DFT results

crystal	symmetry	case	functional	remark	result
cubic boron nitride	#216	oxygen at an interstitial site (O_{i}), -2 charge state, excluding phonon scattering by free carriers	r2SCAN + T-matrix and Boltzmann transport	this method missed its lab check on dopants that give free carriers; the defect's scattering is probably a little low	phonon thermal conductivity at room temperature and a defect density of 1 × 10¹⁷ cm⁻³ 811 W m⁻¹ K⁻¹; lattice thermal conductivity at room temperature for a defect concentration of 1 × 10¹⁸ cm⁻³ 784 W m⁻¹ K⁻¹; lattice heat conductivity for 1 × 10¹⁹ defects per cubic centimeter at room temperature 618 W m⁻¹ K⁻¹; lattice heat conductivity for 1 × 10²⁰ defects per cubic centimetre at room temperature 297 W m⁻¹ K⁻¹; κph (T = 300 K, n_def = 1 × 10²¹ cm⁻³) 115 W m⁻¹ K⁻¹
3C-SiC	F-43m	O on C's site, charge +1, 1 unpaired electron, no free-carrier scattering, 1e20 defects/cm³	r2SCAN + T-matrix and Boltzmann transport	this method missed its lab check on dopants that give free carriers; the defect's scattering is probably a little low; leaves out scattering by the defect's spin or reorientation	κL (300 K, boundary MFP 20 nm) 33.4 W m⁻¹ K⁻¹; κL (300 K, boundary MFP 100 nm) 82.6 W m⁻¹ K⁻¹; κL (300 K, boundary MFP 1000 nm) 146 W m⁻¹ K⁻¹
cubic boron monoarsenide	-	substitutional zirconium impurity at the boron site (Zr_{B}), +1 charge state, Zr displaced from the lattice site on relaxation, without phonon–carrier scattering	r2SCAN + T-matrix and Boltzmann transport	this method missed its lab check on dopants that give free carriers	phonon thermal conductivity at room temperature and a defect density of 1 × 10¹⁷ cm⁻³ 1400 W m⁻¹ K⁻¹; lattice thermal conductivity at room temperature for a defect concentration of 1 × 10¹⁸ cm⁻³ 1050 W m⁻¹ K⁻¹; lattice heat conductivity for 1 × 10¹⁹ defects per cubic centimeter at room temperature 374 W m⁻¹ K⁻¹; lattice heat conductivity for 1 × 10²⁰ defects per cubic centimetre at room temperature 99.4 W m⁻¹ K⁻¹
β-trisilicon tetranitride	#176	substitutional carbon impurity at the silicon site (C_{Si}), q = -2, C displaced from the lattice site, without electron-phonon scattering, isotropic average	PBEsol (partly with r2SCAN force constants) + T-matrix and Boltzmann transport	the same calculation in r2SCAN missed its lab check on dopants that give free carriers; the defect's scattering is probably a little low; this method makes the pure crystal's conductivity far too high	phonon thermal conductivity at room temperature and a defect density of 1 × 10¹⁷ cm⁻³ 163 W m⁻¹ K⁻¹; lattice thermal conductivity at room temperature for a defect concentration of 1 × 10¹⁸ cm⁻³ 161 W m⁻¹ K⁻¹; lattice heat conductivity for 1 × 10¹⁹ defects per cubic centimeter at room temperature 146 W m⁻¹ K⁻¹; lattice heat conductivity for 1 × 10²⁰ defects per cubic centimetre at room temperature 91.3 W m⁻¹ K⁻¹; κph (T = 300 K, n_def = 1 × 10²¹ cm⁻³) 37.6 W m⁻¹ K⁻¹
monoclinic hafnium(IV) oxide	#14	hydrogen at an interstitial site (H_{i}), q = +1, defect density 1×10²⁰ cm⁻³, without phonon-carrier scattering, orientational average	HSE06 (partly with r2SCAN force constants) + T-matrix and Boltzmann transport	the same calculation in r2SCAN missed its lab check on dopants that give free carriers; the defect's scattering is probably a little low; the host's anharmonic force constants fit less well than usual	lattice thermal conductivity at room temperature with defect scattering from force-constant changes only (defect mass neglected) 12.5 W m⁻¹ K⁻¹
β-gallium sesquioxide	#12	substitutional phosphorus impurity at the gallium site (P_{Ga}), 1 × 10²⁰ defects per cm³ on tetrahedral gallium sites, each of charge +2, excluding scattering by free electrons and holes, mean over crystal directions	HSE06 (partly with r2SCAN force constants) + T-matrix and Boltzmann transport	the same calculation in r2SCAN missed its lab check on dopants that give free carriers; the defect's scattering is probably a little low	κL (300 K, boundary MFP 20 nm) 4.84 W m⁻¹ K⁻¹; κL (300 K, boundary MFP 100 nm) 7.45 W m⁻¹ K⁻¹; κL (300 K, boundary MFP 1000 nm) 11.2 W m⁻¹ K⁻¹
wurtzite aluminium nitride	#186	substitutional boron impurity at the nitrogen site (B_{N}), q = +4, B relaxed off-site to a vacancy–interstitial-like geometry, no electron–phonon scattering, defect density 1e20 cm⁻³, isotropic average	HSE06 (partly with r2SCAN force constants) + T-matrix and Boltzmann transport	the same calculation in r2SCAN missed its lab check on dopants that give free carriers	LTC at room temperature with the defect modelled solely by its mass difference ΔM 338 W m⁻¹ K⁻¹
rhombohedral IGZO	#160	substitutional lithium impurity at the indium site (Li_{In}), ordered structure, -2 charge state, defect concentration 1×10²⁰ cm⁻³, electron-phonon scattering neglected	HSE06 (partly with r2SCAN force constants) + T-matrix and Boltzmann transport	the same calculation in r2SCAN missed its lab check on dopants that give free carriers; the defect's scattering is probably a little low; the real, disordered material conducts heat much less well; rough, as an atom is too loosely held to be harmonic	phonon thermal conductivity normal to the c-axis at room temperature 21.0 W m⁻¹ K⁻¹; phonon thermal conductivity parallel to the c-axis at room temperature 16.6 W m⁻¹ K⁻¹
zinc-blende gallium monoarsenide	#216	substitutional manganese impurity at the gallium site (Mn_{Ga}), defect conc. 1E20/cm3, q = -1, 5 unpaired e⁻, excl. free-carrier scattering	r2SCAN + T-matrix and Boltzmann transport	this method missed its lab check on dopants that give free carriers; the defect's scattering is probably a little low; leaves out scattering by the defect's spin or reorientation	κL (300 K, boundary MFP 20 nm) 6.31 W m⁻¹ K⁻¹; κL (300 K, boundary MFP 100 nm) 13.0 W m⁻¹ K⁻¹; κL (300 K, boundary MFP 1000 nm) 22.9 W m⁻¹ K⁻¹
C	Fd-3m	Na on C's site, charge +1, 2 unpaired electrons, no free-carrier scattering	r2SCAN + T-matrix and Boltzmann transport	this method missed its lab check on dopants that give free carriers; leaves out scattering by the defect's spin or reorientation; rough, as it's largely extrapolated to long waves; rough, as its spin state depends on the k-points	κph (T = 300 K, n_def = 1 × 10²¹ cm⁻³) 158 W m⁻¹ K⁻¹
α-Al2O3	R-3c	Pt on Al's site, charge +1, no free-carrier scattering, 1e20 defects/cm³, averaged over directions	HSE06 (partly with r2SCAN force constants) + T-matrix and Boltzmann transport	the same calculation in r2SCAN missed its lab check on dopants that give free carriers; the defect's scattering is probably a little low	lattice thermal conductivity at room temperature with defect scattering from force-constant changes only 34.5 W m⁻¹ K⁻¹
wurtzite gallium mononitride	-	substitutional selenium impurity at the nitrogen site (Se_{N}), direction-averaged, defect charge +1, carrier-phonon scattering not included	PBEsol (partly with r2SCAN force constants) + T-matrix and Boltzmann transport	the same calculation in r2SCAN missed its lab check on dopants that give free carriers; the defect's scattering is probably a little low	phonon thermal conductivity at room temperature and a defect density of 1 × 10¹⁷ cm⁻³ 224 W m⁻¹ K⁻¹; lattice thermal conductivity at room temperature for a defect concentration of 1 × 10¹⁸ cm⁻³ 220 W m⁻¹ K⁻¹; lattice heat conductivity for 1 × 10¹⁹ defects per cubic centimeter at room temperature 193 W m⁻¹ K⁻¹; lattice heat conductivity for 1 × 10²⁰ defects per cubic centimetre at room temperature 115 W m⁻¹ K⁻¹; κph (T = 300 K, n_def = 1 × 10²¹ cm⁻³) 44.2 W m⁻¹ K⁻¹
cubic boron monophosphide	-	substitutional antimony impurity at the boron site (Sb_{B}), defect charge +1, spin moment 1 μB, phonon-electron scattering not included	HSE06 (partly with r2SCAN force constants) + T-matrix and Boltzmann transport	the same calculation in r2SCAN missed its lab check on dopants that give free carriers; leaves out scattering by the defect's spin or reorientation; rough, as it's largely extrapolated to long waves; from a small supercell, whose images affect the defect strongly	κph (T = 300 K, n_def = 1 × 10²¹ cm⁻³) 37.3 W m⁻¹ K⁻¹
diamond cubic elemental silicon	#227	gallium on a lattice site (Ga_{Si}), -1 charge state, excluding phonon scattering by free carriers	HSE06 (partly with r2SCAN force constants) + T-matrix and Boltzmann transport	the same calculation in r2SCAN missed its lab check on dopants that give free carriers	phonon thermal conductivity at room temperature and a defect density of 1 × 10¹⁷ cm⁻³ 174 W m⁻¹ K⁻¹; lattice thermal conductivity at room temperature for a defect concentration of 1 × 10¹⁸ cm⁻³ 170 W m⁻¹ K⁻¹; lattice heat conductivity for 1 × 10¹⁹ defects per cubic centimeter at room temperature 152 W m⁻¹ K⁻¹; lattice heat conductivity for 1 × 10²⁰ defects per cubic centimetre at room temperature 102 W m⁻¹ K⁻¹; κph (T = 300 K, n_def = 1 × 10²¹ cm⁻³) 44.4 W m⁻¹ K⁻¹